Calculated properties

gas-phase electron-impact dissociative ionization ReBr + e⁻ → Br⁺ + Re + 2e⁻ by CCSD(T)//ωB97X-D3(BJ) (remark: not checked against measurements; includes a large, rough spin-orbit shift; a ground state's spin is unsure) -> thermochemical threshold energy at 0 K 14.18 eV
dissociative electron attachment to gas-phase RuCl2Br yielding Br⁻ and RuCl2 by ωB97M-V//ωB97X-D3(BJ) (remark: not checked against measurements) -> thermochemical threshold energy at 0 K -1.49 eV
gas-phase dissociative ionization e⁻ + AlMe(nBu) → AlMe + nBu⁺ (rearranged) + 2 e⁻ by ωB97M-V//ωB97X-D3(BJ) (remark: not checked against measurements) -> thermochemical threshold energy at 0 K 8.50 eV
the gas-phase ion-pair formation e⁻ + GaH3(C2H4) → GaH2(C2H4)⁺ + H⁻ + e⁻ by ωB97M-V//ωB97X-D3(BJ) (remark: not checked against measurements) -> thermochemical threshold energy at 0 K 8.73 eV